First-principles data

Within r²SCAN, Zr$_4$RhGa in I422 is found to have a V/N of 19.9 Å3/atom. Nb3Mo3Al2 in R32 was studied in r²SCAN, where its V/N equals 16.2 Å3/atom.